| compound | case | theory | remark | result |
|---|---|---|---|---|
| hydroxylated monoclinic ZrO2(-111), with 4.5 bridging OH per nm², carrying the product of O-H* + RuO4 → O-RuO3(OH)* | reaction RuO3(OH)* + H2 → RuHO3* + H2O, 1.33 nm² cell, gas at 10 Pa | transition-state theory on HSE06-D3(BJ)//r2SCAN+rVV10 | not checked against measurements; with estimated vibrations | log10 of the net rate per site in s⁻¹, ignoring competing reactions (150 °C) -8.7; log10 of the net rate per site in s⁻¹, ignoring competing reactions (250 °C) -6.5; log10 of the net rate per site in s⁻¹, ignoring competing reactions (350 °C) -5.0; log10 of the net rate per site in s⁻¹, ignoring competing reactions (450 °C) -3.9 |
| (101) surface of α-cristobalite SiO₂ with a single-silanol density of 4.9 nm⁻² | ordered monolayer of the silanetriol C7H10O3Si (O-H* + R-Si(OH)3 → O-Si(OH)2R* + H2O, R = benzyl), areal density 2.45 nm⁻², 1-molecule supercell | BEEF-vdW on rev-vdW-DF2 geometries | not checked against measurements; the silanes aren't cross-linked | reaction energy per molecule (from the uncoated surface and the gas, negative if favourable) -0.96 eV |
| clean Mo(110) surface | C atom (in C6H18HfN3; bonded to 3 H and N; C-N 1.45 Å) of the adsorbed product of the step Hf(NMe2)4 → Hf(NMe2)3* + NMe2*, coverage = 0.89/nm2 | RPBE ΔSCF on r2SCAN+rVV10 geometries | its lab check passed, but had no case like this; the product may have lower forms; the hole is probably overscreened in this small cell; a charge-transfer final state, so the main line may lie higher | core-level C 1s binding energy (from the Fermi level, calibrated to one measured line) 285.86 eV |
| Si-terminated PtSi(011) bearing an OH adlayer (axes b < a < c) | cell cross-section 1.58 nm^2 | RPBE//rev-vdW-DF2 | not checked against measurements; the surface itself rearranges; may be far too high, as forms that rebuild the surface were set aside | mean formation energy per adsorbate (6.3 per nm², against H2O(g) and H2(g)) -1.00 eV; mean formation energy per adsorbate (11.4 per nm², against H2O(g) and H2(g)) -0.54 eV |
| B4 ZnO | oxygen self-interstitial, most favourable atomic arrangement for each defect charge | HSEsol | not checked against measurements | relaxation volume (charge +1, Fermi level at the valence band top) 13.7 Å³; relaxation volume (charge +1, Fermi level at the conduction band bottom) 16.1 Å³; slope of the formation energy with tensile biaxial strain in the (001) plane (charge +1, Fermi level at the valence band top) -159 meV/%; slope of the formation energy with tensile strain under uniaxial stress along [100] (charge +1, Fermi level at the valence band top, minimum over orientations) -66 meV/%; slope of the formation energy with tensile strain under uniaxial stress along [100] (charge +1, Fermi level at the valence band top, maximum over orientations) -27 meV/% |
| CO₂ adsorbed on amorphous Si₃N₄ (NH₂: 4.3 nm⁻², NH: 4.3 nm⁻²) | coverage 0.86 per nm², reacted: CH2NO2 (with NH2 from the surface, on Si) | HSE06-D3//r2SCAN+rVV10 | not checked against measurements; one small patch, and a learned potential made the glass; the surface is metastable, as it has a lower form; other products may be lower | reactive adsorption energy from the gas (negative if exothermic) -0.80 eV |
| reaction ZrCl₃(NCO)(g) + e⁻ → ZrCl₃⁻(g) + NCO(g) | - | PBE0-D3(BJ)//ωB97X-D3(BJ) | not checked against measurements; a ground state's spin is unsure | thermochemical threshold energy at 0 K 3.71 eV |
| a-HfO₂ slab with 6.7 surface OH per nm² | reaction O-[C3H9Si]* + HfCp2Cl2 → O-Hf(C5H5)2Cl* + [C3H9Si]Cl (HfCp2Cl2 = dichlorobis(cyclopentadienyl)hafnium) at a full inhibitor layer of (dimethylamino)trimethylsilane (bound by SiMe3(NMe2) + H* → SiC3H9* + C2H7N; 2.5 per nm²), less one molecule per cell,, simulation cell cross-section 1.19 nm² | r2SCAN+rVV10 | one patch of a glass that a learned potential made | reacting Si-Cl distance at the transition state 2.27 Å; reacting Hf-O distance at the transition state 2.17 Å; reacting Si-O distance at the transition state 2.14 Å; reacting Hf-Cl distance at the transition state 2.68 Å |